DFT results

Q: What does DD-PBE0 give for amorphous InGaZnO$_4$ (quenching rate = 3 K/ps) with one O atom replaced by Cl (host O site (original neighbors: Ga 1.87 Å, Zn 2.06 Å, In 2.12 Å), Fermi level: CBM, references: 1/2 Cl$_2$, 1/2 O$_2$) (remark: a learned potential made the glass; not checked against measurements; one site in one model)?
A: The formation energy (charge +1) is 1.43 eV and the formation energy (charge -1) is 2.16 eV.

Task: estimate the r2SCAN + T-matrix and Boltzmann transport result for C incorporated on the O sublattice (C$_\text{O}$) in cubic MgO [Fm-3m, cubic] (charge state 0, 2 unpaired spins) (remark: this method missed its lab check; leaves out scattering by the defect's spin or reorientation; the change in the bonds probably reaches beyond the atoms calculated).
Answer: threshold defect concentration (lowering the lattice thermal conductivity at 300 K by 10%) 5.2e+19 cm⁻³ and threshold defect concentration (lowering the lattice thermal conductivity at 300 K by 50%) 7.8e+20 cm⁻³

Task: estimate the HSE06 result for a Si dangling bond (backed by three O) with added Cl near the interface of SiO2 on Si(110) (z = 4.3 Å into amorphous SiO$_2$, with z = 0 at interface 2) (remark: one site in one model).
Answer: net spin moment (charge state 0) 0.00 μB, length of the Cl atom's shortest bond, to Si (charge state 0) 2.006 Å and intrinsic atomic orbital (IAO) charge of the Cl atom (charge state 0) -0.27 e

Q: What does HSE06 on r2SCAN geometries give for Si$_3$Ge (P-4m2) doped with antimony to 7.5×10²⁰ cm⁻³ (6.25% of the germanium sites) (ordered alloy, neutral dopants in a periodic supercell, undoped r2SCAN lattice parameters, without SOC) (remark: this method missed its lab check; the sampled k-points may miss some valleys)?
A: The Fermi level above the valence band edge is 1.271 eV, the optical effective mass of the electrons is 0.428 m_e and the unscreened plasma energy is 1.56 eV.

Task: estimate the rev-vdW-DF2//r2SCAN+rVV10 result for the reaction [C2H5S]* + MoO2Cl2 → Cl* + [C2H5S]MoO2Cl* at a full inhibitor layer of ethanethiol (bound by EtSH → C2H5S* + ½ H2; 5.9 per nm²) on clean Mo(110) surface (1.54 nm² periodic slab model) (remark: not checked against measurements).
Answer: reaction energy (from the separated reactants to the adsorbed products) -1.13 eV and reaction energy (from the separated reactants to the separated products) 1.13 eV

Q: What does PBE0-D3(BJ) give for the gas-phase reaction Zr(NMe2)4(NCMe) → Zr(NMe2)4 + MeCN (NCMe: acetonitrile)?
A: The Zr-N distance to the leaving ligand in the reactant is 2.524 Å, the total Wiberg-Mayer bond order to the leaving ligand is 0.22, the relaxed force constant of the bond that breaks is 38 N/m, the Bader charge on the leaving ligand in the reactant is 0.01 e and the electronic dissociation energy to unrelaxed fragments is 54 kJ/mol.

Task: estimate the RPBE result for vacancy-mediated Au diffusion on the Ni sublattice in B31 NiSi (path: the lowest for long-range travel along one line) (remark: not checked against measurements).
Answer: migration barrier 2.32 eV

Task: estimate the optB88-vdW on rev-vdW-DF2 geometries result for an ordered monolayer of the sulfonic acid C18H38O3S (R-SO3H → RSO3* + ½ H2, R = octadecyl) on bare Cu(111) surface (packing density 4.55 molecules/nm², 1 per supercell) (remark: this kind of calculation missed its lab check; such changes were mostly too negative; noisy by about 0.05 eV).
Answer: change in work function on coating -1.45 eV